DFT results

DFT (r2SCAN) predicts that CuAl2-type FeGe₂ has a bulk modulus of 117 GPa.
DFT-PBEsol predicts that tetragonal Mo₂N has a bulk modulus of 322 GPa. Measurements on Mo2N (phase not stated) find a bulk modulus of 301 GPa.
r²SCAN+D4 predicts that Au2Bi (Fd-3m) has a bulk modulus of 116 GPa.
DFT (r2SCAN) gives hexagonal RuMn₃Ta₂ (P6₃/mmc, hexagonal) a bulk modulus of 178 GPa.
r²SCAN+rVV10 predicts that rhombohedral Sb₂Te₂S (R3̄m, rhombohedral) has a bulk modulus of 32 GPa.
r²SCAN+U gives monoclinic V₂FeAg₃O₈ (C2/c, monoclinic) a bulk modulus of 94 GPa.
DFT (r2SCAN) predicts that BaB6 (Pm-3m) has a bulk modulus of 150 GPa.
DFT (r2SCAN) gives HfSbTe (Immm) a bulk modulus of 81 GPa.
DFT (r2SCAN) predicts that Sc7GeS5 (Cmcm) has a bulk modulus of 100 GPa.
r²SCAN+U predicts that orthorhombic MnMg₃O₄ (Cmmm, orthorhombic) has a bulk modulus of 165 GPa.
DFT (r2SCAN) predicts that defect chalcopyrite Ga₂HgTe₄ has a bulk modulus of 31 GPa.
DFT (r2SCAN) gives hexagonal LiI (P6₃mc, hexagonal) a bulk modulus of 16 GPa. As measured, LiI (NaCl structure, Fm-3m) has a bulk modulus of 16.84 GPa (Murnaghan fit to 45 kbar, piston displacement compression).
DFT (r2SCAN) gives monoclinic Y₅S₇ (C2/m, monoclinic) a bulk modulus of 82 GPa.
r²SCAN+rVV10 gives triclinic Ge₂SeS (P1̄, triclinic) a bulk modulus of 29 GPa.
DFT (r2SCAN) predicts that tetragonal InPt₂Y₂ (P4/mbm, tetragonal) has a bulk modulus of 107 GPa.
DFT (r2SCAN) predicts that Cu2Mn3TiS8 (R-3m) has a bulk modulus of 88 GPa.
DFT (r2SCAN) gives Ga4SiO8 (C2/m) a bulk modulus of 186 GPa.
DFT (r2SCAN) gives cubic Zn₂Ca₆N (Fm3̄m, cubic) a bulk modulus of 33 GPa.
DFT (r2SCAN) predicts that rhombohedral SrTiB₂O₆ (R3̄, rhombohedral) has a bulk modulus of 120 GPa.
r²SCAN+rVV10 predicts that BaBi2W2Mo2O16 (C2/c) (no spin) has a bulk modulus of 50 GPa.
DFT (r2SCAN) gives monoclinic Tb₂C₂Te (C2/c, monoclinic) a bulk modulus of 80 GPa.
r²SCAN+rVV10 gives monoclinic PbRb₂Se₂ (P2₁/c, monoclinic) a bulk modulus of 13 GPa.
DFT (r2SCAN) gives hexagonal Co₂Ca₂Cl (P6₃/mmc, hexagonal) a bulk modulus of 54 GPa.
r²SCAN+rVV10 predicts that orthorhombic CdAg₂Br₄ (Cmmm, orthorhombic) has a bulk modulus of 34 GPa.
DFT (r2SCAN) gives trigonal CeCs₂Cl₆ (P3̄m1, trigonal) a bulk modulus of 14 GPa.
DFT (r2SCAN) predicts that wurtz-stannite CdLi₂SiS₄ has a bulk modulus of 44 GPa.
DFT (r2SCAN) predicts that Ba2MnO3 (C2/c) has a bulk modulus of 80 GPa.
DFT (r2SCAN) predicts that tetragonal Ni₂CaGe₂ (I4/mmm, tetragonal) has a bulk modulus of 97 GPa.
DFT (r2SCAN) gives HfMn3 (P3m1) a bulk modulus of 83 GPa.
r²SCAN+U predicts that orthorhombic RhFeZnO₄ (Imma, orthorhombic) has a bulk modulus of 193 GPa.
DFT (r2SCAN) gives tetragonal SnAg₂CaS₄ (P4̄2m, tetragonal) a bulk modulus of 50 GPa.
r²SCAN+rVV10 predicts that orthorhombic Ta₃SiTe₆ (Pnma, orthorhombic) has a bulk modulus of 41 GPa.